According to DFT (r2SCAN), silicon-site magnesium complexed with oxygen-site carbon (MgSi–CO) in alpha-quartz silica (charge +1, C1 symmetry, local vibrational mode: the only one, mainly a stretch of O-C) (remark: its lab check passed, but had no case like this; may lie within the host's longitudinal optical band) has a ¹²C→¹³C isotope shift of the harmonic frequency for the defect's C atom of -19.6 cm-1 and a ¹⁶O → ¹⁸O isotope shift of the harmonic frequency for an O atom 1.35 Å from the defect C atom of -23.4 cm-1.

According to DFT (r2SCAN), hafnium-site tin complexed with oxygen-site nitrogen (SnHf–NO) in baddeleyite-type hafnia (charge +4, at a 3-fold site of O, C1 symmetry, local vibrational mode: the highest of 2) (remark: its lab check passed, but had no case like this) has an isotopic shift in harmonic frequency on replacing the defect's ¹⁴N with ¹⁵N of -21.0 cm-1 and a ¹⁶O → ¹⁸O isotope shift of the harmonic frequency for an O atom 1.35 Å from the defect N atom of -17.3 cm-1.

At the DFT (r2SCAN) level, an interstitial oxygen atom complexed with an interstitial hydrogen atom (O_i–H_i) in 4H-silicon carbide (space group P63mc, hexagonal) (4H polytype, charge -1, Cs symmetry, local vibrational mode: the 4th highest of 4, an asymmetric C-O-Si stretch) (remark: the structure may be metastable in r2SCAN) shows a change in harmonic vibrational frequency upon ¹⁸O labeling of the ¹⁶O atom of the defect of -42.1 cm-1 and an isotopic shift Δω in the harmonic approximation (¹³C relative to ¹²C at a site 1.41 Å from the O of the defect) of -15.2 cm-1.

At the DFT (r2SCAN) level, Bi on Si's site next to C on Si's site in diamond cubic Si (space group Fd-3m) (charge -1, Cs but nearly C3v symmetry, local vibrational mode: the 2nd highest of 2) shows a ¹²C→¹³C isotope shift of the harmonic frequency for the defect's C atom of -23.1 cm-1 and an isotopic shift Δν in the harmonic approximation (³⁰Si relative to ²⁸Si at a site 1.90 Å from the C of the defect) of -2.7 cm-1.

According to DFT (r2SCAN), nitrogen on the gallium site (NGa) in gallium nitride (charge +2, Cs symmetry, local vibrational mode: the 4th highest of 7, mostly of atoms other than the defect's N, in a phonon gap) (remark: its lab check passed, but had no case like this) has an isotopic shift in harmonic frequency on replacing the defect's ¹⁴N with ¹⁵N of -0.4 cm-1.